The (001) surface plane of Hg₂Ru₆Ta₁₁ (I4/mmm) was studied in r²SCAN (remark: on (001), next to Hg and Ru), where its barrier to splitting gaseous O2 in r2SCAN equals 0.13 eV. Within r²SCAN, the (001) surface of Pd3Pt5Au4 (P-1) (remark: on (001), next to Au) is found to have a barrier to splitting gaseous O2 in r2SCAN of 1.33 eV, a transition-state energy for splitting O2 in r2SCAN of 1.33 eV and an energy of O2's fragments side by side in r2SCAN of 0.92 eV.